PdK2O2 (space group Immm)
functional: a thermal average over PBEsol's bands (fitted to HSE06's)
electron conductivity effective mass (HSE06): 2.742 mₑ

defect chalcopyrite Al2CdTe4 (space group I-4)
functional: a thermal average over PBEsol's bands (fitted to HSE06's, with spin-orbit coupling)
electron conductivity effective mass (HSE06): 0.226 mₑ